Computed values

compound, system, functional, remark, length of the shortest cobalt–cobalt bond [Å], longest Co-Co bond distance [Å], Co(surface)-Cl(adsorbate) bond distance [Å], Co(surface)-Ta(adsorbate) bond distance [Å]
pristine Co(0001), "surface Co atom (bonded to 9 Co, and to Cl and Ta of the adsorbate; 0.1 Å above the adsorbate-free surface's top heavy atom) beside the adsorbed product of the step TaCl5 → TaCl4* + Cl*, coverage = 1.19/nm2", r2SCAN+rVV10, the product may have lower forms, 2.43, 2.50, 2.53, 3.08